monoclinic TlMoOI4 (space group #5) / r2SCAN+U+rVV10 / field gradient Vzz (O) -0.94 ×10²¹ V/m² / field gradient's asymmetry (O) 0.38 / quadrupole coupling size (O) 0.582 MHz / highest NQR line (O) 0.170 MHz
rhombohedral NiPtTe2 (space group #160) / r2SCAN+rVV10 / field gradient Vzz (Ni) -1.85 ×10²¹ V/m² / field gradient's asymmetry (Ni) 0.00 / quadrupole coupling size (Ni) 7.24 MHz / highest NQR line (Ni) 3.62 MHz